First-principles data

r2SCAN run on Ba₂Sr₃Zn₇ [P6̄2m] finished: site moments (Ba) = 0.05 μB
HSE06 run on Na₂CaOsO₆ [P2₁/c] finished: calculated least direct gap = 2.32 eV, calculated band gap with spin-orbit coupling = 2.15 eV, calculated least direct gap with spin-orbit coupling = 2.24 eV